bare Cu(111) versus amorphous SiO2 with 4.1 OH per nm², initial uptake of tetrakis(dimethylamido)zirconium after the inhibitor butanethiol (100 Pa; a full layer wherever it stays), precursor at 10 Pa by transition-state theory on rev-vdW-DF2//r²SCAN+rVV10 (no better than guessing on published processes) (remark: this method missed its lab check on sticking probabilities; first steps on ideal surfaces, not a film's selectivity; one patch of a glass that a learned potential made; the limits are for a further step that takes 1 s or no time; the slab has a lower form; this approach missed its lab check on selectivity; uptake on Cu(111) is rough; uptake on SiO2 may be too high) → lower limit of log10 of the uptake rate on Cu(111) over that on SiO2 (150 °C) -41.7, lower limit of log10 of the uptake rate on Cu(111) over that on SiO2 (250 °C) -35.4, upper limit of log10 of the uptake rate on Cu(111) over that on SiO2 (150 °C) -34.3, upper limit of log10 of the uptake rate on Cu(111) over that on SiO2 (250 °C) -29.4